Computed values

Formula	Space group	System	Theory	Surface energy [J/m²]
LiO2Tl	#166	(11-26) surface	r2SCAN+rVV10	0.8
LaSi2P2N7	Pmn21	(110) surface	r2SCAN	1.9